Computed values

* TlLu(SO4)2 in P-3m1: HSE06 calculated lowest direct bandgap 6.74 eV
* Cs3FeCl4F2 in P4/mmm: r2SCAN+U+rVV10 ΔHf -2.21 eV per atom
* In2CrTe4 in I4/m: r²SCAN ΔHf -0.39 eV per atom
* Tl2CuNbS4 in Fddd: r2SCAN+rVV10 ΔHf -0.75 eV per atom
* BaNdCr2O6 in P4/mmm: GGA-PBE energy relative to competing phases 56 meV/atom, electronic DOS g(EF) 0.34 per eV per atom
* EuWO2N in P4/mmm: r²SCAN maximum atomic magnetic moment μ_max 6.73 Bohr magnetons, saturation magnetization 1.28 T, spin polarization ratio at the Fermi energy (absolute value) 37 %, energy change from FM to the most stable non-FM ordering 4 meV per magnetic atom
* Mg2RuH6 in Fm-3m: GGA-PBE net magnetic moment μ 0.00 μB per atom
* Ta4Os2B3 in Pmma: GGA-PBE ΔHf -0.52 eV per atom
* AgI in P63/mmc: r2SCAN+D4 ρ 6.76 g/cc, energy relative to competing phases 126 meV/atom; vs experimental value: AgI (iodargyrite, P63mc): density = 5.5 g/cm³
* KAgReCl6 in P42/mmc: r²SCAN ΔHf -1.14 eV per atom
* CdMnTe2 in R3m: r2SCAN+rVV10 net magnetic moment μ 0.00 μB per atom
* K3NaFeCl6 in P21/m: r2SCAN+U (remark: the magnetic order is undecided) maximum atomic magnetic moment μ_max 3.57 Bohr magnetons, saturation magnetization 0.10 T
* FeAsO4 in Cc: r2SCAN+U ρ 2.99 g/cc, energy relative to competing phases 47 meV/atom; vs experimental value: FeAsO4 (monoclinic, P21/c): density = 4.32 g/cm³ (single crystal, specific gravity)
* CsMg4P3 in Amm2: HSEsol calculated lowest direct bandgap 2.36 eV, ρ 2.62 g/cc, energy relative to competing phases 15 meV/atom
* LuBiO3 in P3m1: r²SCAN ΔHf -2.44 eV per atom
* Ca3Ga2P4 in C2/c: r²SCAN bulk modulus 61 GPa